First-principles data

Crystal & System & Theory & Remark & log10 of the effective defect diffusivity in cm²/s at 100 °C, Fermi level at the conduction band minimum, including trapping at charge -1 \\
\hline
interstitial H in amorphous InGaZnO4 of low density (4.75 g/cm³) & 168-atom sample no. 1 & r²SCAN + transition-state theory & a learned potential made the glass; the activation energy is too high, to judge by measurements & -15.4 \\